Computed values

With r2SCAN, we obtain for an O atom (neighbours Ga at 1.89 Å (which has 3 O), Zn at 1.99 Å (4 O), In at 2.16 Å (6 O), In at 2.39 Å (5 O); 3.27 Å from the defect) at an O vacancy (charge +1; the missing O was bonded to 1 In, 1 Ga and 1 Zn; nearest metals Ga at 1.7 Å, In at 2.2 Å, Zn at 3.0 Å, Zn at 3.4 Å and Zn at 3.8 Å) in low-density a-InGaZnO4 (ρ = 5.24 g/cm³) (remark: not checked against measurements; a learned potential made the glass; this form is never the stable one in HSE06) a Fermi contact coupling A_iso of ¹⁷O of -29.0 MHz, a ¹⁷O hyperfine tensor eigenvalue closest to zero of -18.1 MHz, a ¹⁷O hyperfine principal value (intermediate in magnitude) of -18.2 MHz and a largest-magnitude ¹⁷O A-tensor principal component of -50.7 MHz.